magnesium silicon arsenide (MgSiAs₂), film, in (11-20) orientation,, ~10 Å thick, indexed on the ordered crystal's axes, outermost As replaced by Bi by HSE -> electron affinity χ 4.04 eV
ScInN2 (C2/m), (010) surface, 4.8 Å film by GGA-PBEsol -> surface energy γ 2.41 J/m²
calcium zirconium oxide (CaZrO₃) (P3m1, no. 156) by DFT-LDA -> formation energy -3.62 eV atom⁻¹; vs experiment: CaZrO3 (perovskite, Pnma): formation enthalpy -1766.9 kJ/mol (298.15 K)
TiHf₂SiO₈ (Pm, no. 6) by MACE-MPA-0 (machine-learned potential) -> formation energy -3.23 eV atom⁻¹
antimony monophosphide (SbP), 2D sheet, at an in-plane biaxial strain of +4.5% by GGA-PBE (remark: doubtful) -> IP 4.54 eV
InZr₂C MAX phase, point defect Al(In), 12.5% Al-doped by GGA-PBEsol -> a-axis lattice constant 3.326 angstrom, c-axis lattice parameter 14.88 angstrom, average distance from the dopant site to its 12 nearest neighbors 3.222 angstrom, ΔV_atom/V_atom -0.652 %
AlGa₅As₄Sb₂ (P1, no. 1), neutral point defect V(As) (site 2 of 4), 24-atom supercell, referenced to the pure elements by DFT-LDA -> formation enthalpy 2.49 eV
ZnFe₂LiAs₂(110) surface (Pmma, no. 51), thickness t = 3.8 Å by GGA-PBEsol (remark: doubtful) -> WF 4.39 eV
MgK₂Cl₄ (I4/mmm, no. 139) by HSE06@PBE -> theoretical lowest direct bandgap 6.608 eV
HfPtS2Se2 (Pm), Sb substituting for Se (next to 2 Hf and 1 Pt), 1 in 8 by r²SCAN+D3(BJ) -> a-axis lattice constant 6.001 angstrom, b lattice parameter 3.617 angstrom, c-axis lattice parameter 6.063 angstrom, average distance from the dopant site to its 3 nearest neighbors 2.941 angstrom, ΔV_atom/V_atom 0.566 %
Ga₂Li₃(0001) surface (R-3m, no. 166), thickness t = 9.2 Å by GGA-PBEsol -> surface energy γ 1.89 J/m²
A-lanthanum(III) oxide(0001) surface, thickness t = 12.1 Å by GGA-PBEsol -> average nearest-neighbor distance ⟨d_NN⟩ 2.411 angstrom, slab thickness d between the centres of the outermost atoms 10.19 angstrom, shortest interatomic distance 2.334 angstrom
SnGeSi (C2/m), (100) surface, 6.2 Å film, hydrogen-capped by GGA-PBEsol -> surface energy referenced to the bulk and molecular H₂ 0.435 J/m²
VScSi₂S₂ (P4mm, no. 99), neutral point defect Si(V), 24-atom supercell, referenced to the pure elements by GGA-PBE -> formation enthalpy 2.46 eV
Hg2Cd2Se2TeS (Cmm2) by Stillinger-Weber (force field) -> average volume per atom 28.5 A^3/atom
Sc₂Ge₂Se₂S₃ (P3m1, no. 156) by DFT-LDA -> average volume per atom 20.4 A^3/atom